DFT results

formula  symmetry  case  method  remark  result
hydrogen-doped α-Ga2O3 (R-3c), 2.08% O-site substitution, 1.3×10²¹ cm⁻³  -  periodic charge-neutral doping, pristine r2SCAN lattice constants, SOC not included  HSE06 on r2SCAN geometries  this method missed its lab check; the mass is rough, as the band is strongly mixed  optical effective mass of electrons m*_opt 0.595 m_0; ω_p (unscreened) 1.73 eV
the gas-phase abstraction Ga(C2H5)3 + F → Ga(CH3CH)(C2H5)2 + HF  -  -  PBE0-D3(BJ)//ωB97X-D3(BJ)  -  heat of reaction ΔH at 298 K -171.1 kJ/mol
4H-SiC  P63mc, hexagonal  complex of an aluminum-on-silicon substitution and a boron-on-silicon substitution (Al_Si–B_Si), 4H polytype, charge -1, spin 1/2, on the hexagonal site of Si and the quasi-cubic site of Si, about Cs symmetry, nucleus: Si with 4 C at 1.85 to 1.90 Å, 1.86 Å from the atom with the most spin, mean of 2 alike  hybrid DFT (HSE06)  -  atomic spin population (Voronoi partitioning) 0.007 electrons; s-orbital spin population in the atom's PAW sphere -0.003 electrons; site-projected net spin of p character (PAW sphere) -0.007 electrons; integrated d spin density inside the atomic PAW sphere 0.010 electrons
underdense amorphous InGaZnO4 of density 4.75 g/cm³  -  O atom (neighbours Ga at 1.81 Å (which has 4 O), Zn at 1.84 Å (3 O), Zn at 1.91 Å (4 O)), pristine structure from quench run 7, 1 eV line broadening, absolute energy scale set by the measured peak of ZnO  r2SCAN with half a core hole  not checked against measurements; a learned potential made the glass  peak absorption cross section at the oxygen K edge (1st peak out of 2) 1.31 Mb; O K-edge absorption cross section at the 2nd of 2 peaks 0.54 Mb
alpha-quartz SiO2  P3221, trigonal  complex of a vacancy on the oxygen sublattice and a vacancy on the silicon sublattice (V_O–V_Si), energetically preferred configuration in each charge state  DFT (r2SCAN)  depends on the cell's size; not checked against measurements  (1−/2−) level relative to the valence band maximum 3.17 eV; linear pressure coefficient of ε(-1/-2) − E_VBM -302 meV/GPa; shift per unit pressure of the (-1/-2) trap depth measured from the conduction band edge, E_C − E_T 395 meV/GPa
α-AlF3(01-12) at its fivefold-coordinated site  -  reaction Al(OiPr)* + F* + iPrOH(g) → Al(OiPr)2* + HF(g) at a top Al atom (originally bonded to 5 F), in-plane supercell area: 1.92 nm2  rev-vdW-DF2//r2SCAN+rVV10  not checked against measurements; a state may be metastable  ligand uptake energy (negative = exothermic) 0.92 eV
adsorbate-free MgO(100)  -  ligand transfer O* + MoF6 → O-MoF5* + F*, which hands F to a top Mg atom (originally bonded to 5 O), in-plane supercell area: 1.41 nm2  HSE06-D3(BJ)//r2SCAN+rVV10  not checked against measurements; includes a rearrangement of the surface; its electronic state is in doubt; the path was followed in a higher electronic state  reaction energy from the separated reactants to the product -0.87 eV
crystalline BP (F-43m) containing 3.12 Ge_B impurities per hundred B sites (1.3×10²¹ cm⁻³)  -  periodic charge-neutral doping, pristine r2SCAN lattice constants, SOC not included  DFT (r2SCAN)  not checked against measurements  height of the Fermi level above the conduction band bottom for rigid-band doping of the pure crystal to the same free-electron density 0.304 eV; rigid-band density of states at the Fermi level of the undoped host at the same electron concentration 6.9e+21 per eV per cm³